HSE06 with spin–orbit coupling predicts that arsenic replacing silicon at site 2 (surrounded by 2 Ti and 2 Si) in atomic plane 1 of sample 10 of an amorphous Ti$_{0.50}$Si$_{0.50}$ contact on silicon has an E$_{seg}$ relative to the bulk of -1.16 eV and an electron barrier height shift of -0.068 eV.

HSE06 with spin–orbit coupling predicts that silicon contacted by amorphous Ti$_{0.50}$Si$_{0.50}$ (sample 22) with B in place of Si at site 1 of plane 2 (4 neighboring Si atoms) has an E$_{seg}$ relative to the bulk of -0.85 eV and an electron barrier height shift of 0.428 eV.

HSE06 (VASP, unrelaxed, k points: 2) predicts that P for Ge in the film (site 6, with 5 Ti and 2 Si as neighbours) at a contact of amorphous Ti0.50(Si,Ge)0.50 on Si0.5Ge0.5, sample 6 has an E$_{seg}$ relative to the bulk of -1.16 eV and an electron barrier height shift of -0.053 eV.

r2SCAN (our DFT code, unrelaxed, k points: 2) gives silicon contacted by amorphous Ti$_{0.33}$Si$_{0.67}$ (sample 3) with P in place of Si at site 1 of plane 1 (4 neighboring Si atoms) an E$_{seg}$ relative to the bulk of -0.49 eV and an electron barrier height shift of -0.414 eV.